Within PBEsol, BaCaZr2O6 (space group I-42m) (on the lattice of BaSrZr2O6) (remark: doubtful) is found to have a directional harmonic mean hole mass ⟨1/mh*⟩⁻¹ of 1.335 m0.
monoclinic CdZn3O4 (space group #8) was studied in SevenNet-l3i5 (machine-learned potential), where its lowest optical-branch frequency at the BZ center (negative for an imaginary mode) equals 64.55 cm⁻¹.
trigonal ScInBN3 (space group #164) was studied in LAK, where its theoretical band gap equals 0.00 eV.
Experimentally, unstrained InN (P63mc) has a band gap of 0.7 eV (300 K, direct). Within SCAN, rock-salt indium nitride (space group #225) (on the lattice of ScN) is found to have a theoretical band gap of 1.25 eV.
Within PBEsol+U, orthorhombic K2LiVS4 (space group #70) (+2% biaxial strain in the (001) plane) is found to have an electron band mass of 1.83 m0.
tetragonal Cu2PdH2 (space group #139) was studied in SevenNet-0 (machine-learned potential) (remark: without LO-TO splitting), where its highest optical phonon frequency at Γ equals 1517 cm⁻¹.
Within HSE06@PBE, BeBrCl (space group Ima2) is found to have a theoretical band gap of 7.02 eV.
orthorhombic tridymite (silica) (space group #20) (+2% biaxial strain in the (001) plane, other dimensions held) was studied in PBE, where its lowest optical-branch frequency at the BZ center (negative for an imaginary mode) equals 41.27 cm⁻¹.
Within PBEsol, monoclinic Ni3Sn3Si (space group #8) is found to have a density of states within about 0.2 eV of the Fermi energy of 0.384 states/eV per atom.
cubic Mn6AlGaC2 (space group #225) (no spin) was studied in PBE, where its lattice parameter a equals 7.573 Å, its D_calc equals 6.889 g/cm³ and its mean nearest-neighbour distance equals 2.050 Å.
Within MACE-MPA-0 (machine-learned potential), tetragonal KBa4Sb3O (space group #140) (-1% uniaxial strain along [001]) is found to have a cell volume per atom of 36.3 A^3/atom.
Ag2CrFeO4 (space group C2) was studied in PBE+U, where its largest atomic spin magnetic moment equals 4.290 μB.
Within PBEsol, orthorhombic ReBiO4 (space group #63) (remark: doubtful: it includes the strain energy of another functional's geometry) is found to have a formation energy from the elements of -1.54 eV/atom.
PdAg2ZnAl4 (space group Amm2) (-0.8% biaxial strain in the (010) plane) was studied in PBEsol, where its lattice parameter a equals 8.142 Å, its b lattice parameter equals 3.010 Å, its c lattice constant equals 10.24 Å, its D_calc equals 6.560 g/cm³, its mean nearest-neighbour distance equals 2.621 Å and its shortest center-to-vertex distance in the Ag coordination polyhedron equals 2.773 Å.
TiVMoC2 (space group R3m) was studied in WC (remark: doubtful: it includes the strain energy of another functional's geometry), where its formation energy from the elements equals -0.55 eV/atom.
trigonal MgGe2HfO5 (space group #156) was studied in optB88-vdW+U, where its theoretical band gap equals 0.92 eV.